Calculated properties

Crystal & Space group & Functional & Formation energy [eV per atom] \\
\hline
monoclinic Pb6Se5 & C2/m, #12 & r2SCAN+rVV10 & -0.5 \\
orthorhombic TaSi & Immm, #71 & r²SCAN & -0.5 \\
orthorhombic Co2Ge & Pnma, #62 & r²SCAN & 0.0 \\
monoclinic CuPd5Se8 & C2/m, #12 & r²SCAN & -0.3 \\
tetragonal GaAlSb2 & P-4m2, #115 & HSE & -0.3 \\
monoclinic Ag4TeO5 & C2/c, #15 & r²SCAN & -0.5 \\
orthorhombic GdFeB4 & Pbam, #55 & r²SCAN & -0.5 \\
La2SbCl2 & P-3m1 & r2SCAN+rVV10 & -2.1 \\